Calculations on an O atom (bonded to 1 In, 1 Ga and 2 Zn; 2.94 Å from the defect) at an O vacancy (charge 0; the missing O was bonded to 1 In, 1 Ga and 2 Zn; nearest metals Ga at 1.5 Å, In at 1.9 Å, Zn at 2.4 Å, Zn at 2.5 Å and Zn at 3.6 Å) in amorphous InGaZnO4 of low density (5.24 g/cm³) with r²SCAN (remark: such values missed their lab check; a learned potential made the glass) yield a ¹⁷O QCC (C_Q) of 3.22 MHz and a η (EFG) of 0.80.